Computed values

[HSE06 with independent particles] GaSiO3 (space group P-31m), wavelength: 150: optical absorption coefficient at 150 nm (HSE06 bands) = 53.38 per μm, electronic contribution to the relative permittivity from HSE06 bands at the independent-particle level = 3.07, Abbe value based on the HSE06 electronic structure = 47.2